DFT results

* Ga5Al3Se5S3 (P3m1), at 6 GPa: rev-vdW-DF2 (remark: doubtful) electron effective mass 0.43 m_e
* monoclinic Pb2MgZnTe4 (Pm): WC electron effective mass 0.49 m_e